DFT results

Li8TiO6 in P63cm, no. 185; r²SCAN; n-type DOS effective mass: 15 m_e; N_c at 300 K: 1.5e+21 cm^-3; splitting between the lowest and second-lowest conduction bands: 0.00 eV; m_h*: 8.1 m_e; hole density-of-states effective mass: 11 m_e; valence-band effective DOS at 300 K: 9.2e+20 cm^-3